Task: estimate the ωB97X-D3(BJ) result for the gas-phase reaction SiHI2CH3 + HI → SiHI3 + CH4.
Answer: entropy of the singlet transition state relative to the separated reactants at 298 K and 1 bar -149.2 J/(mol K) and ZPE(TS) − ΣZPE(isolated reactants) for the singlet path 5.5 kJ/mol

Task: estimate the ωB97X-D3(BJ) result for the gas-phase protolysis AlH2(CH3) + H2 → AlH3 + CH4.
Answer: entropy of the singlet transition state relative to the separated reactants at 298 K and 1 bar -123.1 J/(mol K) and ZPE(TS) − ΣZPE(isolated reactants) for the singlet path 14.7 kJ/mol

Task: estimate the ωB97X-D3(BJ) result for the protonolysis channel of the gas-phase Ti(CH3)Cl3 + CH3CH(CH3)OH reaction leading to Ti(CH3CH(CH3)O)(CH3)Cl2 + HCl.
Answer: entropy of the singlet transition state relative to the separated reactants at 298 K and 1 bar -177.5 J/(mol K) and ZPE(TS) − ΣZPE(isolated reactants) for the singlet path -10.0 kJ/mol

Q: What does ωB97X-D3(BJ) give for the gas-phase ligand exchange NbH2Cl3 + SiH4 → NbH3Cl2 + SiH3Cl?
A: The entropy of the singlet transition state relative to the separated reactants at 298 K and 1 bar is -157.1 J/(mol K) and the ZPE(TS) − ΣZPE(isolated reactants) for the singlet path is 10.3 kJ/mol.

Q: What does ωB97X-D3(BJ) give for the gas-phase abstraction RuCl4 + CH3 → RuCl3 + CH3Cl (remark: a ground state's spin is unsure)?
A: The entropy of activation at 298 K and 1 bar (doublet pathway, from separated reactants) is -149.1 J/(mol K) and the ΔE_ZPE (doublet TS minus separated reactants) is 17.8 kJ/mol.

Q: What does ωB97X-D3(BJ) give for the gas-phase conversion of NbBr5 to Nb(SiCl3)Br4 via silylation by SiHCl3 with release of HBr?
A: The entropy of the singlet transition state relative to the separated reactants at 298 K and 1 bar is -184.5 J/(mol K) and the ZPE(TS) − ΣZPE(isolated reactants) for the singlet path is -4.7 kJ/mol.

Q: What does ωB97X-D3(BJ) give for the gas-phase reaction WBr2F3 + HF → WBrF4 + HBr?
A: The entropy of activation at 298 K and 1 bar (doublet pathway, from separated reactants) is -153.5 J/(mol K) and the ΔE_ZPE (doublet TS minus separated reactants) is -4.5 kJ/mol.

Task: estimate the ωB97X-D3(BJ) result for the gas-phase abstraction Ti(CH3)2Cp2 + Cl → Ti(CH2)(CH3)Cp2 + HCl.
Answer: entropy of activation at 298 K and 1 bar (doublet pathway, from separated reactants) -118.3 J/(mol K) and ΔE_ZPE (doublet TS minus separated reactants) -16.2 kJ/mol

Task: estimate the ωB97X-D3(BJ) result for the gas-phase oxidative addition of SiHCl3 to Rh(CH2CHCH2)(CO)2 to form RhH(CH2CHCH2)(SiCl3)(CO)2.
Answer: entropy of the singlet transition state relative to the separated reactants at 298 K and 1 bar -178.8 J/(mol K) and ZPE(TS) − ΣZPE(isolated reactants) for the singlet path 1.9 kJ/mol

Q: What does ωB97X-D3(BJ) give for the bimolecular gas-phase exchange HfH2F2 + SiH4 → HfH3F + SiH3F?
A: The entropy of the singlet transition state relative to the separated reactants at 298 K and 1 bar is -145.6 J/(mol K) and the ZPE(TS) − ΣZPE(isolated reactants) for the singlet path is 9.8 kJ/mol.

Task: estimate the ωB97X-D3(BJ) result for the gas-phase reaction TiI4 + CH3CH2OH → Ti(CH3CH2O)I3 + HI.
Answer: entropy of the singlet transition state relative to the separated reactants at 298 K and 1 bar -155.2 J/(mol K) and ZPE(TS) − ΣZPE(isolated reactants) for the singlet path -13.5 kJ/mol

Q: What does ωB97X-D3(BJ) give for the gas-phase reaction SiF3CH3 + HF → SiF4 + CH4?
A: The entropy of the singlet transition state relative to the separated reactants at 298 K and 1 bar is -147.3 J/(mol K) and the ZPE(TS) − ΣZPE(isolated reactants) for the singlet path is 0.1 kJ/mol.